Crystal  Symmetry  Theory  Result
Hf4N3  R3m  r²SCAN  current spin polarization P (majority minus minority) -28 %; minimum plasma frequency over all directions 2.09 eV; maximum plasma frequency over all directions 2.28 eV; ρλ figure of merit 30.0 10⁻¹⁶ Ω m²; resistivity–mean free path product along the most favorable axis 28.7 10⁻¹⁶ Ω m²; resistivity–mean free path product along the least favorable axis 30.7 10⁻¹⁶ Ω m²
ZrNiSi  Pnma  r²SCAN  current spin polarization P (majority minus minority) 0.00 %; minimum plasma frequency over all directions 1.03 eV; maximum plasma frequency over all directions 1.31 eV; ρλ figure of merit 93.8 10⁻¹⁶ Ω m²; resistivity–mean free path product along the most favorable axis 76.4 10⁻¹⁶ Ω m²; resistivity–mean free path product along the least favorable axis 126.5 10⁻¹⁶ Ω m²
Mg$_3$Ag  P6$_3$/mmc  r²SCAN  current spin polarization P (majority minus minority) 0.00 %; minimum plasma frequency over all directions 6.99 eV; maximum plasma frequency over all directions 7.06 eV; ρλ figure of merit 11.7 10⁻¹⁶ Ω m²; resistivity–mean free path product along the most favorable axis 11.5 10⁻¹⁶ Ω m²; resistivity–mean free path product along the least favorable axis 11.7 10⁻¹⁶ Ω m²
Sc$_5$Si$_2$Sb$_2$  Cmce  r²SCAN  current spin polarization P (majority minus minority) 0.00 %; minimum plasma frequency over all directions 1.31 eV; maximum plasma frequency over all directions 2.19 eV; ρλ figure of merit 30.7 10⁻¹⁶ Ω m²; resistivity–mean free path product along the most favorable axis 25.9 10⁻¹⁶ Ω m²; resistivity–mean free path product along the least favorable axis 48.7 10⁻¹⁶ Ω m²
Sc$_3$IrC$_4$  C2/m  r²SCAN  current spin polarization P (majority minus minority) 0.00 %; minimum plasma frequency over all directions 1.28 eV; maximum plasma frequency over all directions 2.80 eV; ρλ figure of merit 42.7 10⁻¹⁶ Ω m²; resistivity–mean free path product along the most favorable axis 26.6 10⁻¹⁶ Ω m²; resistivity–mean free path product along the least favorable axis 98.2 10⁻¹⁶ Ω m²
NbWNi$_6$  Pmm2  r²SCAN  current spin polarization P (majority minus minority) 0.00 %; minimum plasma frequency over all directions 2.36 eV; maximum plasma frequency over all directions 4.24 eV; ρλ figure of merit 14.7 10⁻¹⁶ Ω m²; resistivity–mean free path product along the most favorable axis 9.0 10⁻¹⁶ Ω m²; resistivity–mean free path product along the least favorable axis 26.3 10⁻¹⁶ Ω m²
CaInP  P4/nmm  r²SCAN+rVV10  current spin polarization P (majority minus minority) 0.00 %; rms Fermi velocity 7.16 10⁵ m/s; minimum plasma frequency over all directions 2.17 eV; ρλ figure of merit 29.9 10⁻¹⁶ Ω m²; resistivity–mean free path product along the most favorable axis 23.4 10⁻¹⁶ Ω m²; resistivity–mean free path product along the least favorable axis 67.1 10⁻¹⁶ Ω m²
Pd$_2$NbAl  Fm$\bar{3}$m  r²SCAN  current spin polarization P (majority minus minority) 0.00 %; minimum plasma frequency over all directions 4.11 eV; maximum plasma frequency over all directions 4.11 eV; ρλ figure of merit 12.7 10⁻¹⁶ Ω m²; resistivity–mean free path product along the most favorable axis 12.7 10⁻¹⁶ Ω m²; resistivity–mean free path product along the least favorable axis 12.7 10⁻¹⁶ Ω m²